Formula, Space group, System, Method, Result, experiment
BaFe2Mn2O8, R-3, -, DFT (r2SCAN), magnetization M 0.0 μ_B/atom, -
Ba2ZrRuO6, P4/mmm, -, SevenNet-0 (machine-learned potential), minimum optical phonon frequency ω_min at the Γ point (imaginary modes negative) 74.57 1/cm, -
VMoC₂ (vanadium molybdenum carbide), "P4/mmm, #123", +2.25% biaxial strain parallel to (110), PET-OMAD-S (machine-learned potential), energy relative to the unstrained structure 19.07 meV/atom; mean biaxial stress (tension positive) 13.52 GPa, -
lithium niobate (LiNbO₃), "P4mm, #99", -, GW (G0W0 from PBE), calculated band gap E_g 3.4 eV, LiNbO3 (R3c): band gap 4.0 eV (approximate value)